DFT results

bare Ta(110), ordered monolayer of the phosphonic acid C12H24F3O3P (R-PO(OH)2 → RPO3H* + ½ H2, R = 12,12,12-trifluorododecyl), 4.35 molecules per nm², 1 per cell
functional: r2SCAN+rVV10 on rev-vdW-DF2 geometries
remark: not checked against measurements
reaction energy per molecule relative to the uncoated surface and gas-phase molecules (negative = favorable): -4.24 eV
φ (uncoated substrate): 5.01 eV